First-principles data

Cs2Li2ZrSe4 (C222), neutral Cs vacancy, 36-atom cell, from the pure elements by r2SCAN+SOC (remark: doubtful: it includes the strain energy of another functional's geometry) → defect formation enthalpy ΔHf 3.83 eV